Simulation summary

According to HSE12, AsGa<sub>2</sub>In<sub>8</sub>P<sub>3</sub>Sb<sub>6</sub> (#6) (remark: doubtful: it includes the strain energy of another functional's geometry) has a mixing energy relative to GaIn<sub>4</sub>As<sub>2</sub>Sb<sub>3</sub> and GaIn<sub>4</sub>P<sub>2</sub>Sb<sub>3</sub> in the R3m structure of 0.230 meV atom⁻¹.